Calculated properties

tetragonal SrPtIn<sub>6</sub> (space group P4/mmm) was studied in r²SCAN, where its unit-cell edge length a equals 4.718 Å, its unit-cell parameter c equals 9.323 Å, its density ρ equals 7.774 g/cm³ and its average nearest-neighbour interatomic distance equals 2.896 Å.

Within r²SCAN, hexagonal Mg<sub>2</sub>NiAl (space group P6<sub>3</sub>/mmc) is found to have a unit-cell edge length a of 4.245 Å, a unit-cell parameter c of 8.520 Å, a density ρ of 3.354 g/cm³, an average nearest-neighbour interatomic distance of 2.636 Å, a minimum first-shell coordination distance d<sub>min</sub> of Ni of 2.451 Å and a largest Ni–ligand distance in the first coordination shell of 2.451 Å.